Computed values

At the r2SCAN shifted to the HSE06 gap level, Ta2O3(SeO3)2 [P21/c] shows a refractive index along the b axis at 589 nm of 2.03, an a-axis refractive index at 589 nm of 2.04 and a n(589 nm, E ⊥ ab) of 2.06.

According to DFT (r2SCAN), BaPb3O4 [P-62c] has a V/N of 21.0 Å³ per atom.

According to r2SCAN+U+rVV10, NiRe2O8·4H2O [P-1] has a magnetic moment per atom of 0.09 Bohr magnetons per atom.

At the DFT (r2SCAN) level, Ag2ZnAl3 [P63/mmc] (remark: metallic, and in good metals electrons carry most of the heat) shows a Pugh's ratio B/G of 3.81, a longitudinal sound velocity vL of 4.58 km s⁻¹, a speed of sound (transverse waves) of 2.02 km s⁻¹, an average sound velocity of 2.28 km s⁻¹, a ΘD of 269 K and a κL,min of 0.75 W m⁻¹ K⁻¹.